DFT results

1. Al₂O₃ (R3̄c, rhombohedral), corundum structure, (0001)[11̄00] shear, all other stress components relaxed: r²SCAN (remark: not checked against measurements) engineering shear strain γ at the ideal shear strength 17.5 %
2. SiH₃SiH₂SiH₂* dissociation to SiH₂SiH₂* and SiH₃* on the Si termination of ZrSi₂(021) (c < a < b setting): r2SCAN+rVV10//rev-vdW-DF2 (remark: not checked against measurements) energy change of the surface reaction, each species adsorbed on its own -1.81 eV